Simulation summary

According to DFT (PBEsol), Mo1 Nb1 W1 (11-20) (space group P3m1) (film thickness 9.0 Å) has a specific surface energy of 3.05 J m-2.

At the DFT (PBEsol) level, Cd2 Hg3 Se1 Te4 (1 0 0) (space group Imm2) (film thickness 6.8 Å) shows a specific surface energy of 0.24 J m-2.

At the DFT (r2SCAN) level, Al1 N1 Ti2 (11-20) (space group P63/mmc) (film thickness 4.5 Å) shows a specific surface energy of 2.35 J m-2.

At the optB88-vdW level, ordered K0.5Na0.5H (1 1 0) (space group P4/mmm) (film thickness 10.3 Å) shows a specific surface energy of 0.21 J m-2.